Simulation summary

DD-r2SCANH run on Cs2HgClBr3 [Immm, no. 71] finished: calculated largest gap near EF = 3.422 eV, calculated occupied-unoccupied gap = 3.422 eV
DFT-HSE06 run on (100)-oriented ZrCoSi surface [Pnma, no. 62], t_film = 12.8 Å (remark: doubtful: it includes the strain energy of another functional's geometry) finished: surface energy = 2.44 J/m^2
DFT-HSE06 run on CsVCl6 [F-43m], (110) surface, 14.2 Å film finished: calculated band-gap energy = 2.07 eV
DFT-r2SCAN run on InAl2BP4 [Pm], neutral P vacancy (site 4 of 4), 32-atom cell finished: mean outward relaxation of the nearest neighbours around the defect = 0.203 Å, maximum host-atom displacement Δr_max = 0.671 Å
DFT-HSE06 run on (010)-oriented La2AgSi surface [P2_1/m, no. 11], t_film = 6.6 Å (remark: doubtful: it includes the strain energy of another functional's geometry) finished: surface energy = 0.91 J/m^2
DFT-r2SCAN run on Sr2BN2F [Pnma, no. 62], S(N) (6-fold site), substitution level 1/16 finished: total magnetization of the cell = 1 μB, largest single-site spin moment (m_max) = 0.093 μB
r2SCAN+SOC run on L12 VPt3, As(V), dopant: As, 25% finished: electronic DOS in a window of about ±0.4 eV centered on the Fermi energy = 0.859 states/eV per atom, total magnetization of the cell = 4.816 μB, largest single-site spin moment (m_max) = 1.696 μB, maximum absolute local orbital moment = 0.053 μB
DFT-PBEsol run on FePtMn2Ni4 [Amm2, no. 38] finished: atomic volume = 11.7 A^3/atom
SCAN run on LiRhS2 [P-3m1, no. 164] finished: orientationally averaged effective hole mass (harmonic average) = 1.271 m_0
DFT-r2SCAN run on La2Ir4GeSi3 [P-4m2], neutral Si vacancy (5-fold site), 30-atom cell finished: electronic DOS in a window of about ±0.4 eV centered on the Fermi energy = 0.464 states/eV per atom
DFT-r2SCAN run on LaMnSiN [P4/nmm, no. 129] finished: unit-cell parameter a = 3.835 Å, c-axis lattice parameter = 8.666 Å
rVV10 run on ScSbSeTe2 [C2/m, no. 12], ultrathin sheet, 2-layer-thick film finished: CBM effective mass = 0.49 m_0
RS-DDH run on PbCd3Se2Te2 [Pm, no. 6], Te(Pb)^{×}, supercell size: 32 atoms finished: calculated largest gap near EF = 1.396 eV, calculated occupied-unoccupied gap = 1.396 eV
r2SCAN+D3(BJ) run on Ta4SeS7 [Pm] finished: mean nearest-neighbour (NN) distance of selenium for a coordination number of 3 = 2.600 Å, mean nearest-neighbour (NN) distance of sulfur for a coordination number of 3 = 2.464 Å
HSEsol run on (010)-oriented Ba3Ga2Ge2 surface [Immm, no. 71], t_film = 7.5 Å (remark: doubtful: it includes the strain energy of another functional's geometry) finished: surface energy = 0.89 J/m^2
SevenNet-0 (machine-learned potential) run on Fe6BGe2 [P-62m, no. 189] finished: atomic volume = 11.2 A^3/atom